- PbCdBr<sub>3</sub> (R-3, rhombohedral): r2SCAN high-frequency dielectric constant ε<sub>∞</sub> (r2SCAN) 4.96
- Tl<sub>2</sub>ZnSe<sub>4</sub> (P1, triclinic): r2SCAN high-frequency dielectric constant ε<sub>∞</sub> (r2SCAN) 12.13
- Rb<sub>2</sub>Sn<sub>2</sub>O<sub>3</sub> (R-3m, rhombohedral): r2SCAN high-frequency dielectric constant ε<sub>∞</sub> (r2SCAN) 4.53
- CsAs<sub>4</sub>O<sub>6</sub>I (P6/mmm, hexagonal): r2SCAN high-frequency dielectric constant ε<sub>∞</sub> (r2SCAN) 4.06
- Li3SbO4 (P2/c): r2SCAN high-frequency dielectric constant ε<sub>∞</sub> (r2SCAN) 3.28
- BaTa<sub>2</sub>O<sub>3</sub>(AsO<sub>4</sub>)<sub>2</sub> (R32, rhombohedral): r2SCAN high-frequency dielectric constant ε<sub>∞</sub> (r2SCAN) 3.67
- Tl<sub>2</sub>Cu<sub>2</sub>GeS<sub>4</sub> (P2/c, monoclinic): r2SCAN high-frequency dielectric constant ε<sub>∞</sub> (r2SCAN) 9.09
- RbTlO<sub>2</sub> (R-3m, rhombohedral): r2SCAN high-frequency dielectric constant ε<sub>∞</sub> (r2SCAN) 4.69
- cubic CsSnBr<sub>3</sub>: r2SCAN high-frequency dielectric constant ε<sub>∞</sub> (r2SCAN) 6.82
- rock-salt LiCl: r2SCAN high-frequency dielectric constant ε<sub>∞</sub> (r2SCAN) 2.82 [expt.: electronic permittivity 2.7 (rocksalt, long-wavelength electronic)]
- Cs<sub>2</sub>Al<sub>2</sub>Si<sub>3</sub>O<sub>10</sub> (Fdd2, orthorhombic): r2SCAN high-frequency dielectric constant ε<sub>∞</sub> (r2SCAN) 2.40
- InAlSiSe<sub>4</sub> (I222, orthorhombic): r2SCAN high-frequency dielectric constant ε<sub>∞</sub> (r2SCAN) 5.67